amorphous In-Ga-Zn-O (In:Ga:Zn = 1:1:2), H atom (neighbours Zn at 1.69 Å (which has 3 O), Zn at 1.75 Å (4 O); nearest O at 2.57 and 2.82 Å) at an O vacancy with one H 4.7 Å away (charge 0; as H on metal; the missing O was bonded to 1 In and 2 Zn; the metals nearest to the vacant site are In at 1.6 Å, Zn at 2.2 Å, Zn at 2.4 Å, Zn at 3.1 Å and Ga at 3.4 Å); LAK on r²SCAN geometries (remark: not checked against measurements; a learned potential made the glass; it may ionize in a larger cell; this form is never the stable one in HSE06); A_iso(¹H): 11.9 MHz; principal value of A(¹H) with the smallest magnitude: 11.1 MHz; principal hyperfine parameter Aii of ¹H (second largest in magnitude): 11.6 MHz; largest-magnitude eigenvalue of the ¹H hyperfine matrix: 13.0 MHz
amorphous indium-zinc oxide (2:1 In:Zn), H atom (neighbours In at 1.82 Å (which has 4 O), In at 2.01 Å (5 O); nearest O at 2.74 and 2.82 Å) at an O vacancy holding one H (charge 0; as H on metal; the missing O was bonded to 3 In; nearest metals In at 2.1 Å, In at 2.2 Å, In at 2.8 Å, In at 2.9 Å and In at 3.5 Å); DFT (r2SCAN) (remark: not checked against measurements; a learned potential made the glass; the structure isn't a minimum in HSE06; this form is never the stable one in HSE06); A_iso(¹H): 30.3 MHz; principal value of A(¹H) with the smallest magnitude: 27.5 MHz; principal hyperfine parameter Aii of ¹H (second largest in magnitude): 28.0 MHz; largest-magnitude eigenvalue of the ¹H hyperfine matrix: 35.3 MHz
amorphous InGaZnO4 of low density (5.24 g/cm³), H atom (neighbours Zn at 1.71 Å (which has 3 O), Zn at 1.73 Å (4 O); nearest O at 2.89 and 2.97 Å) at an O vacancy holding one H (charge 0; as H on metal; the missing O was bonded to 2 In and 2 Zn; nearest metals Zn at 1.8 Å, Zn at 2.0 Å, Ga at 3.3 Å, In at 3.3 Å and In at 3.4 Å); DFT (r2SCAN) (remark: not checked against measurements; a learned potential made the glass; it may ionize in a larger cell; this form is never the stable one in HSE06); A_iso(¹H): 15.1 MHz; principal value of A(¹H) with the smallest magnitude: 13.8 MHz; principal hyperfine parameter Aii of ¹H (second largest in magnitude): 14.4 MHz; largest-magnitude eigenvalue of the ¹H hyperfine matrix: 17.1 MHz
amorphous In-Ga-Zn-O (In:Ga:Zn = 2:1:3), H atom (neighbours In at 1.90 Å (which has 5 O), In at 2.06 Å (5 O); nearest O at 2.60 and 2.72 Å) at an O vacancy holding one H (charge 0; as H on metal; the missing O was bonded to 1 In and 2 Zn; nearest metals Zn at 1.9 Å, In at 2.2 Å, Zn at 2.2 Å, In at 2.8 Å and Zn at 3.1 Å); LAK on r²SCAN geometries (remark: not checked against measurements; a learned potential made the glass; it may ionize in a larger cell; this form is never the stable one in HSE06); A_iso(¹H): 84.1 MHz; principal value of A(¹H) with the smallest magnitude: 80.2 MHz; principal hyperfine parameter Aii of ¹H (second largest in magnitude): 80.6 MHz; largest-magnitude eigenvalue of the ¹H hyperfine matrix: 91.4 MHz
amorphous indium-gallium oxide (1:1 In:Ga), H atom (neighbours Ga at 1.63 Å (which has 3 O), In at 1.99 Å (4 O); nearest O at 2.45 and 2.65 Å) at an O vacancy holding one H (charge 0; as H on metal; the missing O was bonded to 1 In and 2 Ga; nearest metals In at 2.1 Å, Ga at 2.1 Å, Ga at 2.2 Å, Ga at 3.1 Å and In at 3.4 Å); LAK on r²SCAN geometries (remark: not checked against measurements; a learned potential made the glass; this form is never the stable one in HSE06); A_iso(¹H): 26.6 MHz; principal value of A(¹H) with the smallest magnitude: 24.3 MHz; principal hyperfine parameter Aii of ¹H (second largest in magnitude): 24.9 MHz; largest-magnitude eigenvalue of the ¹H hyperfine matrix: 30.7 MHz
amorphous gallium-zinc oxide (2:1 Ga:Zn), H that isn't a hydroxyl's at an O vacancy holding one H (charge 0; with one electron trapped on metals); LAK on r²SCAN geometries (remark: not checked against measurements; a learned potential made the glass; such forms are almost never the stable ones; some sites may ionize in a larger cell; some sites aren't minima in HSE06); isotropic ¹H hyperfine coupling, mean over the 14 sites where it's bonded to 1 Ga and 1 Zn: 52 MHz
amorphous gallium-zinc oxide (1:1 Ga:Zn), H that isn't a hydroxyl's at an O vacancy holding one H (charge 0; with one electron trapped on metals); HSE06 on r²SCAN geometries (remark: not checked against measurements; a learned potential made the glass; such forms are almost never the stable ones; some sites may ionize in a larger cell; some sites aren't minima in HSE06); isotropic ¹H hyperfine coupling, mean over the 12 sites where it's bonded to 1 Ga and 1 Zn: 63 MHz; isotropic ¹H hyperfine constant averaged over the 9 sites coordinated by 2 Zn: 53 MHz